Calculated properties

1. Ti2CN [P-3m1], (10-10) surface, 10.4 Å film: DFT (PBE) mean nearest-neighbour distance 2.099 Å, height difference between the highest and lowest nuclei in the film 8.956 Å, shortest interatomic distance 2.050 Å
2. monoclinic Ni₃In₂Bi₂ [C2/m, No. 12], (001) slab, d_slab = 5.1 Å: r2SCAN meta-GGA mean nearest-neighbour distance 2.547 Å, height difference between the highest and lowest nuclei in the film 3.179 Å, shortest interatomic distance 2.462 Å
3. rhombohedral ordered AlP₀.₅As₀.₂₅Sb₀.₂₅ [R3m, No. 160], (112̄0) slab, d_slab = 6.1 Å: r2SCAN meta-GGA mean nearest-neighbour distance 2.392 Å, height difference between the highest and lowest nuclei in the film 4.970 Å, shortest interatomic distance 2.314 Å
4. trigonal In₂GaSb₃ [P3m1, No. 156], (112̄0) slab, d_slab = 6.8 Å: DFT (PBEsol) mean nearest-neighbour distance 2.732 Å, height difference between the highest and lowest nuclei in the film 5.194 Å, shortest interatomic distance 2.629 Å
5. tetragonal TiRu₂ [I4₁/amd, No. 141], (001) slab, d_slab = 17.6 Å: DFT (PBEsol) mean nearest-neighbour distance 2.616 Å, height difference between the highest and lowest nuclei in the film 15.61 Å, shortest interatomic distance 2.570 Å
6. SiC [P-6m2], sheet, 2 layers: rev-vdW-DF2 mean nearest-neighbour distance 1.787 Å, thickness d from the bottommost to the topmost atom 3.372 Å, average interlayer spacing 3.360 Å
7. orthorhombic ordered Si₁.₅Ge₀.₅C [C222₁, No. 20], (110) slab, d_slab = 9.1 Å: DFT (PBE) mean nearest-neighbour distance 2.022 Å, height difference between the highest and lowest nuclei in the film 8.884 Å, shortest interatomic distance 1.884 Å
8. rhombohedral Na₄TlCl₄Br [R3̄m, No. 166], (112̄0) slab, d_slab = 8.1 Å: DFT (PBEsol) mean nearest-neighbour distance 2.753 Å, height difference between the highest and lowest nuclei in the film 6.487 Å, shortest interatomic distance 2.678 Å
9. monoclinic HfTaSe₄ [P2/m, No. 10], freestanding sheet, 4L: PBE+D3(BJ) mean nearest-neighbour distance 2.614 Å, thickness d from the bottommost to the topmost atom 21.58 Å, average interlayer spacing 6.098 Å
10. hexagonal InS [P6₃/mmc, No. 194], freestanding sheet, 3L: r2SCAN+D3(BJ) mean nearest-neighbour distance 2.521 Å, thickness d from the bottommost to the topmost atom 21.51 Å, average interlayer spacing 8.186 Å
11. Ge₂SiH, freestanding sheet, F-terminated in place of the outermost H: DFT (PBEsol) mean nearest-neighbour distance 2.047 Å, thickness d from the bottommost to the topmost atom 10.63 Å, distance from a substituted site to the nearest host atom in the film 1.617 Å
12. InAl2As2Sb [Imm2], (100) surface, 8.4 Å film: DFT (PBEsol) mean nearest-neighbour distance 2.510 Å, height difference between the highest and lowest nuclei in the film 7.202 Å, shortest interatomic distance 2.430 Å
13. rhombohedral ordered In₀.₄Al₀.₆P₀.₄As₀.₆ [R3m, No. 160], (112̄0) slab, d_slab = 6.1 Å: DFT (PBEsol) mean nearest-neighbour distance 2.421 Å, height difference between the highest and lowest nuclei in the film 4.874 Å, shortest interatomic distance 2.318 Å
14. orthorhombic BaSi [Cmcm, No. 63], (001) slab, d_slab = 22.5 Å: DFT (PBEsol) mean nearest-neighbour distance 2.886 Å, height difference between the highest and lowest nuclei in the film 21.09 Å, shortest interatomic distance 2.376 Å
15. monoclinic Pd₂Co₃NiO₆ [C2/m, No. 12], (100) slab, d_slab = 7.1 Å: DFT (PBE) mean nearest-neighbour distance 1.886 Å, height difference between the highest and lowest nuclei in the film 5.742 Å, shortest interatomic distance 1.839 Å
16. rutile WO₂, (001) slab, d_slab = 8.0 Å: DFT (PBEsol) mean nearest-neighbour distance 1.961 Å, height difference between the highest and lowest nuclei in the film 6.711 Å, shortest interatomic distance 1.921 Å
17. ilmenite CdSnO₃ [R3̄, No. 148], (0001) slab, d_slab = 15.0 Å: DFT (PBEsol) mean nearest-neighbour distance 2.090 Å, height difference between the highest and lowest nuclei in the film 12.96 Å, shortest interatomic distance 2.044 Å
18. Sb2SeTe2 [Pm], (010) surface, 10.5 Å film: DFT (PBE) mean nearest-neighbour distance 2.800 Å, height difference between the highest and lowest nuclei in the film 8.709 Å, shortest interatomic distance 2.591 Å
19. TiNbSi4 [Amm2], (010) surface, 5.3 Å film: DFT (PBE) mean nearest-neighbour distance 2.495 Å, height difference between the highest and lowest nuclei in the film 3.825 Å, shortest interatomic distance 2.380 Å
20. orthorhombic TiSiO₄ [Cmmm, No. 65], (010) slab, d_slab = 6.4 Å: DFT (PBE) mean nearest-neighbour distance 1.798 Å, height difference between the highest and lowest nuclei in the film 5.742 Å, shortest interatomic distance 1.695 Å
21. orthorhombic PtPdAuIn [Pmm2, No. 25], (110) slab, d_slab = 4.8 Å: DFT (PBE) mean nearest-neighbour distance 2.811 Å, height difference between the highest and lowest nuclei in the film 2.745 Å, shortest interatomic distance 2.802 Å
22. L10 NiFe [P4/mmm], (110) surface, 5.3 Å film: DFT (PBE) mean nearest-neighbour distance 2.481 Å, height difference between the highest and lowest nuclei in the film 3.519 Å, shortest interatomic distance 2.469 Å
23. cubic MgZrRuGa [F4̄3m, No. 216], (110) slab, d_slab = 9.1 Å: DFT (PBEsol) mean nearest-neighbour distance 2.619 Å, height difference between the highest and lowest nuclei in the film 8.248 Å, shortest interatomic distance 2.573 Å
24. TiMo4 [I4/m], (110) surface, 15.0 Å film: DFT (PBE) mean nearest-neighbour distance 2.648 Å, height difference between the highest and lowest nuclei in the film 13.65 Å, shortest interatomic distance 2.479 Å